Simulation summary

Crystal & Theory & Remark & Result \\
\hline
amorphous Al87Ti13 oxide & r2SCAN+rVV10 & a learned potential made the glass & minimum thermal conductivity at 300 K (Cahill-Pohl model) 1.4 W/m·K; Cahill–Pohl κ_min in the high-temperature limit 1.9 W/m·K; longitudinal wave velocity 7.89 km s⁻¹; vT 4.31 km s⁻¹ \\
amorphous Ge34Sb28Te38 & r2SCAN+rVV10 & a learned potential made the glass & material density 5.660 g cm⁻³; Young's modulus 29.009 GPa; mean coordination number ⟨r⟩ 3.056; bond length averaged over all bonds 2.735 Å; E_form 0.085 eV per atom \\
a-LaSiTiON (22.5 at.% La, 14.4 at.% Si, 1.9 at.% Ti, 50.8 at.% O and 10.4 at.% N) & HSE & a learned potential made the glass & calculated Eg (with band tails) 4.136 eV \\
a-SiBON (23.3 at.% Si, 14.9 at.% B, 47.6 at.% O and 14.2 at.% N) & r2SCAN+rVV10 & a learned potential made the glass & average B Born effective charge Z* 2.11 e; average N Born effective charge Z* -1.93 e; average O Born effective charge Z* -1.66 e; average Si Born effective charge Z* 3.22 e \\
amorphous Hf84Zr16 oxide & r2SCAN+rVV10 & a learned potential made the glass & average Hf Born effective charge Z* 5.04 e; average O Born effective charge Z* -2.52 e; average Zr Born effective charge Z* 5.04 e \\
amorphous titanium lead niobium oxide (Ti₀.₈₅Pb₀.₀₈Nb₀.₀₇O₁.₉₅₅) & r2SCAN+rVV10 & a learned potential made the glass & material density 4.56 g cm⁻³ \\
amorphous aluminum hafnium oxide (Al₀.₈₈Hf₀.₁₂O₁.₅₆) & r2SCAN+rVV10 & a learned potential made the glass; this method failed its lab check; its conductivities tend to be low & κAF at 100 K 0.457 W/m·K; κAF at 150 K 0.742 W/m·K; κAF at 200 K 0.970 W/m·K; κAF at 250 K 1.14 W/m·K; κAF at 400 K 1.43 W/m·K; κAF at 500 K 1.53 W/m·K \\
amorphous Ti55Hf45 oxide & r2SCAN+rVV10 & a learned potential made the glass & minimum thermal conductivity at 300 K (Cahill-Pohl model) 1.1 W/m·K; Cahill–Pohl κ_min in the high-temperature limit 1.2 W/m·K; longitudinal wave velocity 5.51 km s⁻¹; vT 2.84 km s⁻¹ \\
amorphous Ge50As17Se24S9 & r2SCAN+rVV10 & a learned potential made the glass; this method failed its lab check; its conductivities tend to be low & κAF at 100 K 0.198 W/m·K; κAF at 150 K 0.215 W/m·K; κAF at 200 K 0.223 W/m·K; κAF at 250 K 0.226 W/m·K; κAF at 400 K 0.230 W/m·K; κAF at 500 K 0.231 W/m·K \\
a-Te-Ag (14 at.% Ag, balance Te) & r2SCAN+rVV10 & a learned potential made the glass; this method failed its lab check; its conductivities tend to be low & κAF at 600 K 0.172 W/m·K \\
a-HfAlZrON (19.5 at.% Hf, 11.5 at.% Al, 8.8 at.% Zr, 33.1 at.% O and 27.1 at.% N) & r2SCAN+rVV10 & a learned potential made the glass; this method failed its lab check; its conductivities tend to be low & κAF at 100 K 0.372 W/m·K; κAF at 150 K 0.527 W/m·K; κAF at 200 K 0.649 W/m·K; κAF at 250 K 0.741 W/m·K; κAF at 400 K 0.898 W/m·K; κAF at 500 K 0.949 W/m·K \\
a-Te-Ga-Sb-Ge (28 at.% Ga, 15 at.% Sb and 14 at.% Ge, balance Te) & r2SCAN+rVV10 & a learned potential made the glass & material density 5.523 g cm⁻³; Young's modulus 35.049 GPa; mean coordination number ⟨r⟩ 3.303; bond length averaged over all bonds 2.683 Å; E_form -0.130 eV per atom \\
amorphous B37Si35Al28 oxide & r2SCAN with HSE06's shift & a learned potential made the glass & calculated Tauc bandgap Eg 7.174 eV; n(633 nm) 1.496 \\
amorphous aluminum lanthanum strontium oxide (Al₀.₇La₀.₁₆Sr₀.₁₄O₁.₄₃) & r2SCAN+rVV10 & a learned potential made the glass & material density 3.911 g cm⁻³; Young's modulus 90.476 GPa; mean coordination of the cations 5.048; bond length averaged over all bonds 2.099 Å; E_form -3.337 eV per atom \\
melt-quenched amorphous (ZrO$_{2}$)$_{0.609}$(La$_{2}$O$_{3}$)$_{0.149}$(TiO$_{2}$)$_{0.138}$(SiO$_{2}$)$_{0.103}$ & r2SCAN+rVV10 & a learned potential made the glass & minimum thermal conductivity at 300 K (Cahill-Pohl model) 0.97 W/m·K; Cahill–Pohl κ_min in the high-temperature limit 1.1 W/m·K; longitudinal wave velocity 5.50 km s⁻¹; vT 2.84 km s⁻¹ \\
W-Mg metallic glass (29 at.% Mg, balance W) & r²SCAN & a learned potential made the glass; the alloy has partly unmixed; some cells are partly ordered & ρKG(300 K) 167 μΩ·cm \\